First-principles data

| formula | system | theory | remark | result |
|---|---|---|---|---|
| free-standing ZrO₂ slab (parent phase: polar orthorhombic Pca21, orientation: (010), cation layers: 6) | top and bottom surfaces each with 1 adsorbed H₂O per 27 Å² cell, polar direction c | r²SCAN+rVV10 | not checked against measurements | expansion (+) or contraction (−) of the 1–2 cation layer spacing relative to bulk (numbering starts at the outermost layer, both faces averaged) -1.7 %; expansion (+) or contraction (−) of the 2–3 cation layer spacing relative to bulk (numbering starts at the outermost layer, both faces averaged) 0.2 %; expansion (+) or contraction (−) of the 3–4 cation layer spacing relative to bulk (numbering starts at the outermost layer, both faces averaged) -0.7 % |
| a free-standing (100) film of 4 cation layers cut from antipolar orthorhombic (Pbca) Hf0.5Zr0.5O2 | indexed on a 10.0 × 5.2 × 5.1 Å cell, Hf and Zr in alternate planes, bare | r²SCAN+rVV10 | this method missed its lab check | expansion (+) or contraction (−) of the 1–2 cation layer spacing relative to bulk (numbering starts at the outermost layer, both faces averaged) -2.4 %; expansion (+) or contraction (−) of the 2–3 cation layer spacing relative to bulk (numbering starts at the outermost layer, both faces averaged) 0.4 % |
| unsupported (111) nanosheet of 5 cation layers taken from the cubic P4̄3m polymorph of HfO₂ | in-plane lattice relaxed, with areas as cut, bare, held to its symmetry | r²SCAN+rVV10 | this method missed its lab check; keeps its phase only while its symmetry is held | interlayer relaxation between cation layers 1 and 2 relative to the bulk (numbered from the surface with the higher vacuum level) 2.6 %; interlayer relaxation between cation layers 2 and 3 relative to the bulk (numbered from the surface with the higher vacuum level) 4.9 %; interlayer relaxation between cation layers 3 and 4 relative to the bulk (numbered from the surface with the higher vacuum level) 5.2 %; interlayer relaxation between cation layers 4 and 5 relative to the bulk (numbered from the surface with the higher vacuum level) 5.0 % |
| unsupported (110) slab of rutile TiO₂ (space group P42/mnm) containing 4 cation layers | (2×1) surface cell, 2 × (O → NH) substitution per face per 38 Å² | r²SCAN+rVV10 | not checked against measurements | expansion (+) or contraction (−) of the 1–2 cation layer spacing relative to bulk (numbering starts at the outermost layer, both faces averaged) -0.9 %; expansion (+) or contraction (−) of the 2–3 cation layer spacing relative to bulk (numbering starts at the outermost layer, both faces averaged) 1.0 % |